{"compound": "Cs4LiI5", "space_group": "R-3m", "method": "r2SCAN meta-GGA", "remark": "without LO-TO splitting", "highest Γ-point phonon frequency [cm⁻¹]": 197}